ordered Ge$_{0.75}$Si$_{0.25}$ (P6$_3$mc, no. 186), Al replacing Ge (next to 1 Ge and 3 Si), doped at 1 in 24, biaxially strained by -1.6% in the (0001) plane by SCAN -> calculated gap between filled and empty levels 0.000 eV
trigonal Te, (10$\bar{1}$1) surface plane, 18.9 Å thick film by PET-OMAD-S (machine-learned potential) (remark: doubtful: the cells may differ in a second way, such as a distortion that only some of them made, so their differences needn't come from the stated change) -> surface energy 0.12 J/m2
Fe-Co-Pd compound Fe$_2$CoPd (P4/mmm, no. 123), (110) surface plane, 7.8 Å thick film by PET-OMat-S (machine-learned potential) -> surface energy 1.99 J/m2
TiGe$_3$O$_8$ (Immm, no. 71) by MACE-MPA-0 (machine-learned potential) -> energy of formation -2.12 eV/atom